- Bi3S4 (space group R-3m): r2SCAN+rVV10 density 6.84 g/cm3, E_hull (compound itself excluded from the hull) 113 meV/atom, cohesive energy per atom 3.17 eV/atom, electronic density of states at the Fermi level N(EF) 0.32 per eV per atom
- Mn24HfSi7O32F16 (space group Cm): r2SCAN+U density 4.26 g/cm3, E_hull (compound itself excluded from the hull) 21 meV/atom
- ZnAlAsSe (space group R3m): r2SCAN density 4.49 g/cm3, E_hull (compound itself excluded from the hull) 0 meV/atom, cohesive energy per atom 3.35 eV/atom
- TiMn2Al5 (space group P4/mmm): r2SCAN density 4.06 g/cm3, E_hull (compound itself excluded from the hull) 130 meV/atom, cohesive energy per atom 3.90 eV/atom, electronic density of states at the Fermi level N(EF) 0.44 per eV per atom
- YbCoB5O10 (space group P21/c): r2SCAN+U density 4.92 g/cm3, E_hull (compound itself excluded from the hull) 2 meV/atom [experiment: YbCoB5O10 (monoclinic, P21/m): density = 4.88 g/cm³ (calculated from X-ray cell, X-ray diffraction)]
- CaB2C6 (space group Fmm2): r2SCAN density 2.16 g/cm3
- Cs2ZnTe2 (space group Ibam): r2SCAN density 4.49 g/cm3, E_hull (compound itself excluded from the hull) -52 meV/atom, cohesive energy per atom 2.56 eV/atom
- La3Pt4Ga7 (space group C2/m): r2SCAN+rVV10 density 10.29 g/cm3, E_hull (compound itself excluded from the hull) 60 meV/atom, cohesive energy per atom 5.12 eV/atom, electronic density of states at the Fermi level N(EF) 0.51 per eV per atom
- CaCrO3 (space group Pnma): r2SCAN+U density 4.44 g/cm3, E_hull (compound itself excluded from the hull) 46 meV/atom
- In2BiTe (space group R-3m): r2SCAN density 7.74 g/cm3, E_hull (compound itself excluded from the hull) 95 meV/atom, cohesive energy per atom 2.53 eV/atom, electronic density of states at the Fermi level N(EF) 0.36 per eV per atom
- Zn2SnGeN4 (space group Pc): r2SCAN density 6.34 g/cm3, E_hull (compound itself excluded from the hull) 5 meV/atom, cohesive energy per atom 3.86 eV/atom
- PtGa15Sn8O32 (space group P1): r2SCAN density 5.38 g/cm3, E_hull (compound itself excluded from the hull) 179 meV/atom, cohesive energy per atom 4.67 eV/atom
- CsLa3O5 (space group Pnma): r2SCAN density 5.46 g/cm3, E_hull (compound itself excluded from the hull) 51 meV/atom, cohesive energy per atom 6.20 eV/atom
- HfTaC (space group I-4m2), no spin: r2SCAN density 13.75 g/cm3, cohesive energy per atom 7.92 eV/atom, electronic density of states at the Fermi level N(EF) 0.564 per eV per atom
- CdSn2As2 (space group R-3m): r2SCAN+rVV10 density 6.85 g/cm3, E_hull (compound itself excluded from the hull) 40 meV/atom, cohesive energy per atom 2.98 eV/atom, electronic density of states at the Fermi level N(EF) 0.26 per eV per atom
- LiCa4Ga (space group F-43m): r2SCAN density 1.93 g/cm3, E_hull (compound itself excluded from the hull) 27 meV/atom, cohesive energy per atom 2.33 eV/atom, electronic density of states at the Fermi level N(EF) 0.71 per eV per atom
- InAsSe (space group Pnma): r2SCAN+rVV10 density 5.61 g/cm3, E_hull (compound itself excluded from the hull) 17 meV/atom, cohesive energy per atom 3.24 eV/atom
- Cu2HgSnSe2S2 (space group C2): r2SCAN density 6.05 g/cm3, E_hull (compound itself excluded from the hull) 20 meV/atom, cohesive energy per atom 3.17 eV/atom
- Cu2GeTeS2 (space group Cc): r2SCAN+rVV10 density 5.26 g/cm3, E_hull (compound itself excluded from the hull) 63 meV/atom, cohesive energy per atom 3.76 eV/atom
- HfNbB2 (space group Amm2): r2SCAN density 10.03 g/cm3, E_hull (compound itself excluded from the hull) 6 meV/atom, cohesive energy per atom 7.13 eV/atom, electronic density of states at the Fermi level N(EF) 0.33 per eV per atom
- Nb36B23S (space group Pmm2), no spin: r2SCAN density 7.84 g/cm3, cohesive energy per atom 6.99 eV/atom, electronic density of states at the Fermi level N(EF) 0.27 per eV per atom
- DyHf4N6 (space group Cmcm): r2SCAN density 11.71 g/cm3, E_hull (compound itself excluded from the hull) -56 meV/atom, electronic density of states at the Fermi level N(EF) 0.09 per eV per atom
- hexagonal CsMnF3 (space group P63/mmc): r2SCAN+U density 4.79 g/cm3, E_hull (compound itself excluded from the hull) -17 meV/atom
- La3Ag4Al4 (space group Immm): r2SCAN density 6.11 g/cm3, E_hull (compound itself excluded from the hull) 55 meV/atom, cohesive energy per atom 3.79 eV/atom, electronic density of states at the Fermi level N(EF) 0.75 per eV per atom
- AgZn2InTe4 (space group I-42m): r2SCAN density 5.74 g/cm3, E_hull (compound itself excluded from the hull) 11 meV/atom, cohesive energy per atom 2.62 eV/atom
- Hg2CdSe2S (space group Cmc21): r2SCAN density 6.93 g/cm3, E_hull (compound itself excluded from the hull) 27 meV/atom, cohesive energy per atom 2.08 eV/atom
- Zn17RhW18N36 (space group C2/m): r2SCAN density 11.74 g/cm3, E_hull (compound itself excluded from the hull) 97 meV/atom, cohesive energy per atom 5.19 eV/atom
- YZrGa3 (space group Cmmm): r2SCAN density 6.36 g/cm3, E_hull (compound itself excluded from the hull) 151 meV/atom, cohesive energy per atom 4.27 eV/atom, electronic density of states at the Fermi level N(EF) 0.40 per eV per atom
- ZnMn15O4F24 (space group Cm): r2SCAN+U density 4.45 g/cm3, E_hull (compound itself excluded from the hull) 17 meV/atom
- AgMg15Hf8O32 (space group Cm): r2SCAN density 5.56 g/cm3, E_hull (compound itself excluded from the hull) 107 meV/atom, cohesive energy per atom 6.16 eV/atom
- MgF2 (space group Pa-3): r2SCAN+rVV10 density 3.48 g/cm3, E_hull (compound itself excluded from the hull) 50 meV/atom, cohesive energy per atom 5.02 eV/atom [experiment: MgF2 (P42/mnm): cohesive energy = 4.91 eV per atom (heats of formation); MgF2 (sellaite, P42/mnm): density = 3.1 g/cm³]
- Pt2Sc2O7 (space group Fd-3m): r2SCAN density 8.20 g/cm3, E_hull (compound itself excluded from the hull) -57 meV/atom, cohesive energy per atom 5.72 eV/atom